Calculated properties

We ran DFT (PBEsol) on the neutral Va_Co defect (site 1 of 4) in trigonal Al₂Co₈MoNb in P3m1, no. 156 (36-atom supercell, referenced to the pure elements) (remark: doubtful) and found that its E_form is 1.5 eV.
We ran SOGGA on a neutral Ga vacancy (site 2 of 3) in MgLa2Au3Ga4 in P-4m2 (30-atom cell, from the pure elements) (remark: doubtful: it includes the strain energy of another functional's geometry) and found that its E_form is 1.9 eV.
We ran DFT (PBEsol) on the neutral C_N defect in tetragonal Al₄CN₂O in I4̄2m, no. 121 (40-atom supercell, referenced to the pure elements) and found that its E_form is 4.5 eV.
We ran DFT (PBEsol) on the Zn_Al defect (site 1 of 3) in trigonal AlAg in P3m1, no. 156 (8.33% Zn substitution) and found that its N(E) within ~0.4 eV of EF is 0.308 states/eV per atom.
When Ga2Al3P5 in Cm is calculated with DFT (LDA), the formation energy is -0.5 eV per atom.
We ran SOGGA on Ti2TaNi in P4/mmm (remark: doubtful: it relaxed to a cell whose proportions differ from the given one's by over 8%; without LO-TO splitting) and found that its highest Γ-point phonon frequency is 270 cm^-1.
When tetragonal Rh₄MoZr₅ in P4/mmm, no. 123 is calculated with DFT (PBEsol), the volume per atom is 17 Å3/atom.
We ran r2SCAN+rVV10 on the neutral Nᵢ defect in trigonal Ir₂CaBa₃O₉ in P3̄m1, no. 164 (periodic cell with 30 atoms) and found that its N(E) within ~0.4 eV of EF is 0.244 states/eV per atom, its near-EF spin polarization is -56.22 %, its total spin magnetic moment of the cell is 6.997 μ_B and its highest spin moment of any atom is 1.054 μ_B.